With r²SCAN, we obtain for a neutral Va$_{Ag}$ center (site 3 of 4) in GaAg$_{4}$Au (space group Amm2, No. 38) (cell size N$_{atoms}$ = 36) a density of states N(E) averaged over approximately E$_{F}$ ± 0.4 eV of 0.266 states/eV per atom.

With LDA, we obtain for an As$_{Sb}$ center in Ga$_{2}$YSb (space group P4/mmm, No. 123) (1 out of 8) a density of states N(E) averaged over approximately E$_{F}$ ± 0.4 eV of 0.380 states/eV per atom.

Calculations on a W$_{Nb}$ center in cubic perovskite NbBaO$_{3}$ (1 out of 7) with GGA-PBEsol yield a density of states N(E) averaged over approximately E$_{F}$ ± 0.4 eV of 0.253 states/eV per atom.

Calculations on a Lu$_{V}$ center in CsCl-type RuV (6.25% Lu-doped) with HSE06 yield a density of states N(E) averaged over approximately E$_{F}$ ± 0.4 eV of 0.901 states/eV per atom.

Calculations on ordered Zr$_{0.2}$Ti$_{0.8}$Se$_{2}$ (space group P$\bar{3}$m1, No. 164) with r²SCAN yield a density of states N(E) averaged over approximately E$_{F}$ ± 0.4 eV of 0.289 states/eV per atom.

With HSE06, we obtain for Mg substituting for Ag in Au5Ag (space group Cmmm) (1 in 6) a density of states N(E) averaged over approximately E$_{F}$ ± 0.4 eV of 0.222 states/eV per atom.

With GGA-PBEsol, we obtain for an Au$_{Co}$ center (site 1 of 2) in Zn$_{6}$Co$_{6}$Mg (space group C2/m, No. 12) (1 out of 12) a density of states N(E) averaged over approximately E$_{F}$ ± 0.4 eV of 0.791 states/eV per atom, a spin polarization near the Fermi level of -52.75 %, a net spin magnetic moment per cell of 13.62 μB and a largest on-site spin moment of 1.452 μB.

With r2SCAN-L, we obtain for a neutral Va$_{Ba}$ center (site 2 of 2) in SnFe$_{2}$Ba$_{3}$O$_{9}$ (space group P4/mmm, No. 123) (cell size N$_{atoms}$ = 30) a density of states N(E) averaged over approximately E$_{F}$ ± 0.4 eV of 0.297 states/eV per atom, a spin polarization near the Fermi level of -29.20 %, a net spin magnetic moment per cell of 15.13 μB and a largest on-site spin moment of 2.903 μB.

With optPBE-vdW, we obtain for a Cd$_{Pd}$ center (next to 8 Pd and 4 Ta) in BiPd$_{6}$Ta (space group P4/mmm, No. 123) (1 out of 24) a density of states N(E) averaged over approximately E$_{F}$ ± 0.4 eV of 0.648 states/eV per atom.

With BEEF-vdW, we obtain for TaSe2 (space group P-6m2) a density of states N(E) averaged over approximately E$_{F}$ ± 0.4 eV of 0.666 states/eV per atom.

Calculations on Ta substituting for Co in Co2B (space group I4/mcm) (1 in 16) with MGGAC yield a density of states N(E) averaged over approximately E$_{F}$ ± 0.4 eV of 0.546 states/eV per atom, a spin polarization near the Fermi level of -35.92 %, a net spin magnetic moment per cell of 18.49 μB and a largest on-site spin moment of 1.669 μB.

Calculations on a neutral Mg-on-Y antisite in D019 Mg3Y (space group P63/mmc) (24-atom cell) with HSE06 yield a density of states N(E) averaged over approximately E$_{F}$ ± 0.4 eV of 0.573 states/eV per atom.

With r²SCAN, we obtain for a neutral Va$_{Pt}$ center in Al$_{4}$Pd$_{3}$PtCa$_{2}$ (space group P$\bar{4}$m2, No. 115) (cell size N$_{atoms}$ = 40) a density of states N(E) averaged over approximately E$_{F}$ ± 0.4 eV of 0.425 states/eV per atom.

With MS-PBEl, we obtain for α-Ta a density of states N(E) averaged over approximately E$_{F}$ ± 0.4 eV of 1.341 states/eV per atom.

With HSE06, we obtain for Sn$_{11}$AlZr$_{20}$ (space group Amm2, No. 38) a density of states N(E) averaged over approximately E$_{F}$ ± 0.4 eV of 0.439 states/eV per atom.

With r²SCAN, we obtain for Ru$_{2}$TaTi$_{3}$ (space group P4/mmm, No. 123) a density of states N(E) averaged over approximately E$_{F}$ ± 0.4 eV of 0.617 states/eV per atom.

Calculations on Mn substituting for Ni (6-fold site) in ScNi5 (space group P6/mmm) (6.67% Mn) with GGA-PBEsol yield a density of states N(E) averaged over approximately E$_{F}$ ± 0.4 eV of 1.094 states/eV per atom, a spin polarization near the Fermi level of -15.76 %, a net spin magnetic moment per cell of 6.614 μB and a largest on-site spin moment of 3.047 μB.

With r2SCAN+rVV10, we obtain for a neutral Se vacancy in VNi3Se4 (space group P-43m) (32-atom cell) a density of states N(E) averaged over approximately E$_{F}$ ± 0.4 eV of 0.756 states/eV per atom.

With GGA-PBEsol, we obtain for La3YCo2In2 (space group Cm) a density of states N(E) averaged over approximately E$_{F}$ ± 0.4 eV of 0.772 states/eV per atom and an energy of mixing ΔE$_{mix}$ (reference states: La$_{2}$CoIn and Y$_{2}$CoIn, both in space group Cmcm) of -1.079 meV atom⁻¹.

Calculations on an Al$_{Fe}$ center (next to 3 Fe and 5 Si) in Fe$_{2}$Si (space group P$\bar{3}$m1, No. 164) (1 out of 24) with HISS yield a density of states N(E) averaged over approximately E$_{F}$ ± 0.4 eV of 0.229 states/eV per atom, a spin polarization near the Fermi level of -27.06 %, a net spin magnetic moment per cell of 53.48 μB and a largest on-site spin moment of 3.057 μB.

Calculations on Ti8C3N2 (space group C2/m) with r2SCAN+rVV10+SOC yield a density of states N(E) averaged over approximately E$_{F}$ ± 0.4 eV of 0.461 states/eV per atom.

Calculations on a neutral Al-on-Hf antisite in Hf2IrAl3 (space group R-3m) (24-atom cell) with rSCAN yield a density of states N(E) averaged over approximately E$_{F}$ ± 0.4 eV of 0.565 states/eV per atom.

Calculations on Cr$_{2}$Hf$_{4}$CN$_{5}$ (space group P$\bar{3}$m1, No. 164) with r²SCAN yield a density of states N(E) averaged over approximately E$_{F}$ ± 0.4 eV of 0.250 states/eV per atom, a spin polarization near the Fermi level of -13.65 % and a largest on-site spin moment of 2.507 μB.

With HSE06, we obtain for a neutral Va$_{Au}$ center (14-fold site) in Au$_{3}$Ca$_{4}$Sb (space group I4/mmm, No. 139) (cell size N$_{atoms}$ = 32) (remark: doubtful) a density of states N(E) averaged over approximately E$_{F}$ ± 0.4 eV of 0.408 states/eV per atom.